[r2SCAN+rVV10 on rescaled r2SCAN geometries] Ni2Si in Pnma, S migration by the interstitial mechanism (remark: not checked against measurements; the small cell strains the interstitial, raising its energy; the small cell strains the saddle, raising its energy; an unconverged hop may be higher): migration energy for three-dimensional diffusion excluding zero-point energy = 0.58 eV, ZPE-corrected 3D migration barrier (ZPE from r2SCAN) = 0.57 eV
[PBEsol on rescaled r2SCAN geometries] Au in Fm-3m, N migration by the interstitial mechanism (remark: the same calculation in r2SCAN missed its lab check on diffusivities): migration energy for three-dimensional diffusion excluding zero-point energy = 0.72 eV, ZPE-corrected 3D migration barrier (ZPE from r2SCAN) = 0.69 eV